DFT results

rev-vdW-DF2 run on SiH2I2* → SiHI2* + H* on I-precovered, Si-terminated tetragonal MoSi2(112) (5.6 I/nm²), 1.24 nm² cell (remark: the barrier may be far too high, as the path may not begin at the reactant's lowest pose; the surface itself rearranges; the layer rearranges into a higher form than its reference, and a lower one may exist; the search may have missed a lower arrangement of the layer) finished: length of the breaking Si-H bond in the transition state = 2.18 Å, modulus of the imaginary harmonic frequency of the transition structure on a rigid slab = 1014 cm-1, q_Bader(ads) at the TS = -0.47 e, zero-point vibrational energy correction to the forward reaction barrier = -0.11 eV